| Formula | Space group | Case | Method | Remark | Result |
|---|---|---|---|---|---|
| 4H-silicon carbide | #186 | point defect Mn_{i}, under the most favourable growth conditions for the dopant, Δμ_Mn = -0.39 eV relative to the elemental phase | r2SCAN with HSE06 band edges | a lower state may be missing; not checked against measurements | formation energy with the Fermi level at midgap 5.39 eV |
| α-GeTe | R3m | Cl on Te's site, with the pure elements as reservoirs | rev-vdW-DF2 with HSE06 band edges | not checked against measurements | formation energy with the Fermi level at midgap -0.33 eV; most stable charge state with the Fermi level at midgap 1 e |
| HfSiO4 (hafnium orthosilicate) | #141 | point defect F_{i}, each chemical potential set to the energy per atom of the pure element | rev-vdW-DF2 with HSE06 band edges | a lower state may be missing; not checked against measurements | formation energy with the Fermi level at midgap -0.35 eV; most stable charge state with the Fermi level at midgap -1 e |
| m-zirconium dioxide | - | point defect Al_{i}, each chemical potential set to the energy per atom of the pure element | rev-vdW-DF2 with HSE06 band edges | a lower state may be missing; not checked against measurements | formation energy with the Fermi level at midgap -1.18 eV; most stable charge state with the Fermi level at midgap 3 e |
| ceria (CeO2) | Fm-3m | Cl on O's site, with the pure elements as reservoirs | r2SCAN with HSE06 band edges | not checked against measurements | formation energy with the Fermi level at midgap 2.48 eV; most stable charge state with the Fermi level at midgap 1 e |
| hexagonal boron nitride | - | point defect Pd_{B}, each chemical potential set to the energy per atom of the pure element | rev-vdW-DF2 with HSE06 band edges | not converged with the cell's size; not checked against measurements | formation energy with the Fermi level at midgap 8.49 eV; most stable charge state with the Fermi level at midgap 0.00 e |
| HfO2 (hafnia) | #29 | point defect Ir_{Hf}, each chemical potential set to the energy per atom of the pure element | rev-vdW-DF2 with HSE06 band edges | not checked against measurements | formation energy with the Fermi level at midgap 9.77 eV; most stable charge state with the Fermi level at midgap -1 e |
| MgO (magnesia) | #225 | point defect Al_{i}, each chemical potential set to the energy per atom of the pure element | r2SCAN with HSE06 band edges | a lower state may be missing; an unsure finite-size correction; not checked against measurements | formation energy with the Fermi level at midgap 5.77 eV; most stable charge state with the Fermi level at midgap 3 e |
| beta-Si3N4 | P63/m | interstitial Pt, with the pure elements as reservoirs | HSE06 | a lower state may be missing; a hybrid suits this metal reservoir poorly; not checked against measurements | formation energy with the Fermi level at midgap 4.18 eV; most stable charge state with the Fermi level at midgap 0.00 e; defect formation energy ΔHD,q (q = +2, EF = EV) 1.43 eV; defect formation energy ΔHD,q (q = +1, EF = EV) 2.33 eV; defect formation energy ΔHD,q (q = 0, EF = EV) 4.18 eV; defect formation energy ΔHD,q (q = -2, EF = EV) 12.42 eV |
| γ-indium monoselenide | #160 | point defect O_{i}, each chemical potential set to the energy per atom of the pure element | HSE06 | a lower state may be missing; not checked against measurements | formation energy with the Fermi level at midgap -1.48 eV; most stable charge state with the Fermi level at midgap 0.00 e; defect formation energy ΔHD,q (q = 0, EF = EV) -1.48 eV |
| Al7BN8 | Cm | Sb on Al's site, an ordered alloy, on the 4b site with 4 N neighbours at a mean 1.90 Å, in the growth that favours it most, with chemical potentials relative to the elements of 0 eV for Sb and -2.23 eV for Al | r2SCAN with HSE06 band edges | the host itself is unstable; the chemical potentials are unsure; not checked against measurements | formation energy with the Fermi level at midgap 3.76 eV |
| HfZrO4 | Cmmm | C on Hf's site, in the growth that favours it most, with chemical potentials relative to the elements of -1.89 eV for C and -9.21 eV for Hf | r2SCAN with HSE06 band edges | the host itself is unstable; the chemical potentials are unsure; not checked against measurements | formation energy with the Fermi level at midgap 2.59 eV |
| cubic perovskite STO | - | point defect P_{Sr}, each chemical potential set to the energy per atom of the pure element | HSE06 | not checked against measurements | formation energy with the Fermi level at midgap 1.73 eV; most stable charge state with the Fermi level at midgap 3 e; defect formation energy ΔHD,q (q = +3, EF = EV) -3.26 eV; defect formation energy ΔHD,q (q = +1, EF = EV) 1.99 eV |
| hexagonal lanthana | - | point defect P_{La}, each chemical potential set to the energy per atom of the pure element | r2SCAN with HSE06 band edges | not checked against measurements | formation energy with the Fermi level at midgap 3.12 eV; most stable charge state with the Fermi level at midgap 2 e |
| CuAu-ordered AlGaAs2 | #115 | point defect Ti_{Ga}, ordered alloy, elemental reference states for all atomic chemical potentials | r2SCAN with HSE06 band edges | not checked against measurements | formation energy with the Fermi level at midgap 0.43 eV; most stable charge state with the Fermi level at midgap 0.00 e |
| cubic BAs | F-43m | interstitial Co, with the pure elements as reservoirs | r2SCAN with HSE06 band edges | a lower state may be missing; not checked against measurements | formation energy with the Fermi level at midgap 3.21 eV; most stable charge state with the Fermi level at midgap 1 e |